Computed values

We ran PBEsol on HSE06 bands + spin-orbit coupling on MgZnSe<sub>2</sub> (magnesium zinc selenide) (R-3m, #166) (-1.2% uniaxial strain parallel to [0001]) and found that its μ<sub>n</sub> (directional avg., T = 300 K) is 172.6 cm2/V·s, its electron mobility along the stress direction at 300 K is 171.4 cm2/V·s, its average electron mobility perpendicular to the stress at 300 K is 173.2 cm2/V·s, its directionally averaged hole mobility at 300 K is 14.87 cm2/V·s, its hole mobility along the stress direction at 300 K is 23.63 cm2/V·s and its μ<sub>p</sub> (⊥ stress, avg., 300 K) is 10.49 cm2/V·s.